Au2 Ga1 La2 (No. 127), Sr-on-La substitution, 1 in 12
functional: DFT-r2SCAN
cell length a: 8.034 Å
unit-cell parameter c: 4.010 Å
mean dopant-site bond length (CN = 10): 3.345 Å
relative change in mean atomic volume: 0.229 %

Al1 La3 S7 V1 (No. 173)
functional: DFT-r2SCAN
remark: not the ground state
cell length a: 10.12 Å
unit-cell parameter c: 6.245 Å

magnesium selenide (MgSe) (No. 160), I-on-Se substitution (site 3 of 3), 1 in 12
functional: DFT-r2SCAN
cell length a: 4.255 Å
unit-cell parameter c: 31.04 Å
mean dopant-site bond length (CN = 4): 3.059 Å
relative change in mean atomic volume: 2.801 %

CsCoS2 (Immm), Sb substituting for S (site 1 of 2), 1 in 16
functional: DFT-r2SCAN
cell length a: 5.400 Å
unit-cell parameter b: 7.204 Å
unit-cell parameter c: 12.17 Å
mean dopant-site bond length (CN = 2): 2.438 Å
relative change in mean atomic volume: 0.398 %

WMo2CrN4 (P-6m2), C substituting for N (next to 3 Mo and 3 W), 1 in 16
functional: DFT-r2SCAN
cell length a: 2.814 Å
unit-cell parameter c: 11.17 Å
mean dopant-site bond length (CN = 6): 2.158 Å
relative change in mean atomic volume: 0.212 %

Ag1 Pd1 Zn2 (No. 123)
functional: DFT-PBEsol
cell length a: 2.946 Å
unit-cell parameter c: 6.661 Å

Cr1 Mg3 N4 (No. 31)
functional: DFT-r2SCAN
cell length a: 6.556 Å
unit-cell parameter b: 5.678 Å
unit-cell parameter c: 5.147 Å

calcium metagermanate perovskite (No. 62), B-on-Ge substitution, 1 in 8
functional: DFT-r2SCAN
cell length a: 5.368 Å
unit-cell parameter b: 7.431 Å
unit-cell parameter c: 5.259 Å
mean dopant-site bond length (CN = 6): 1.872 Å
relative change in mean atomic volume: 1.265 %

scandium aluminate (ScAlO3) (No. 11)
functional: DFT-HSE06
cell length a: 5.155 Å
unit-cell parameter b: 3.234 Å
unit-cell parameter c: 7.428 Å
ρ_calc: 3.371 g/cm³
average nearest-neighbor distance ⟨d_NN⟩: 1.846 Å
β (conventional cell): 107.4 degrees
measured: ScAlO3 (perovskite, Pnma): density 4.28 g/cm³

barium orthosilicate (Ba2SiO4) (No. 11)
functional: DFT-HSE06
cell length a: 5.839 Å
unit-cell parameter b: 5.724 Å
unit-cell parameter c: 7.783 Å
ρ_calc: 4.810 g/cm³
average nearest-neighbor distance ⟨d_NN⟩: 1.924 Å
β (conventional cell): 103.2 degrees
measured: Ba2SiO4 (Pnma): density 5.48 g/cm³ (Eu2+-activated phosphor)

Co1 Ga1 Rh1 Zn1 (No. 216), Hg-on-Ga substitution, 1 in 8
functional: DFT-r2SCAN
cell length a: 5.881 Å
mean dopant-site bond length (CN = 8): 2.634 Å
relative change in mean atomic volume: 1.853 %

Sn2GeSi (Pm), Sb substituting for Sn (site 4 of 6), 1 in 12
functional: DFT-r2SCAN
cell length a: 7.482 Å
unit-cell parameter b: 4.305 Å
unit-cell parameter c: 10.51 Å
mean dopant-site bond length (CN = 4): 2.766 Å
relative change in mean atomic volume: 0.813 %